{"formula": "NbMg2N3", "sg": "C2/c", "xc": "r2SCAN meta-GGA", "second-order elastic constant C11 [GPa]": 282, "second-order elastic constant C12 [GPa]": 99.0, "second-order elastic constant C13 [GPa]": 78.7, "second-order elastic constant C22 [GPa]": 209, "second-order elastic constant C23 [GPa]": 136, "second-order elastic constant C33 [GPa]": 287}